DFT results

A Ga atom (bonded to 4 O at 1.85 to 1.89 Å) (the lower in coupling of 2 such) in amorphous InGaZnO4 cooled from the melt at 3 K/ps (defect-free, quenched sample 5) was studied in DFT-r2SCAN (remark: such values missed their lab check; a learned potential made the glass), where its ⁷¹Ga QCC (C_Q) equals -9.9 MHz and its quadrupolar asymmetry parameter ηQ equals 0.63.